| compound | space group | system | functional | result |
|---|---|---|---|---|
| Ti₄Ir₇Si₆ | Im3̄m, no. 229 | vanadium substituting for Ti, 1/8 substitution | MACE-MPA-0 (machine-learned potential) | substitutional energy 1.3 eV |
| MgHgTe2 | C2/c | - | PET-MAD-S 1.6 (machine-learned potential) | E_f -0.6 eV per atom |
| 4H-tin disulfide | P6₃mc, no. 186 | Ca substituting for Sn, 1/8 substitution | rVV10 | unit-cell edge length a 3.795 Å; cell length c 11.27 Å; mean distance between the dopant and its 6 nearest neighbours 2.747 Å; change in cell volume per atom -0.999 % |
| Co₅Ge₃ | P6₃/mcm, no. 193 | (101̄1)-oriented surface, 7.4 Å thin film | DFT (r2SCAN) | avg. NN distance rNN 2.345 Å; film thickness (nucleus to nucleus) 6.781 Å; shortest interatomic distance 2.321 Å |
| SrPtAl₂Si | I4mm, no. 107 | (100)-oriented surface, 6.3 Å thin film | DFT-PBEsol | WF 3.9 eV |
| BaHOCl | Pnma | (010) surface, 7.1 Å film | DFT-PBEsol | γ_surf 0.3 J m⁻² |
| Al₄PAsSb₂ | P3m1, no. 156 | - | hybrid DFT (HSE06) | computed band gap 1.0 eV |
| NaBaScSi₂O₇ | P2₁/m, no. 11 | - | WC | computed largest gap near EF 4.736 eV; computed HOMO-LUMO gap 4.736 eV |
| BaIrSbO₆ | P312, no. 149 | neutral H interstitial defect, 27-atom host supercell | BLYP | net spin magnetisation per cell 5 Bohr magnetons; largest on-site spin moment 0.978 Bohr magnetons |
| HfRhAl | Pnma, no. 62 | (010)-oriented surface, 8.5 Å thin film | DFT (r2SCAN) | WF 4.5 eV |
| CaPtGa | P6̄m2, no. 187 | (112̄0)-oriented surface, 6.4 Å thin film | hybrid DFT (HSE06) | mean density of states in a window of roughly ±0.2 eV centred on EF 0.470 states/eV per atom |
| Ba₂SnBi₂ | Cmc2₁, no. 36 | (100)-oriented surface, 4.7 Å thin film | DFT-PBEsol | E_vac − E_VBM 3.8 eV |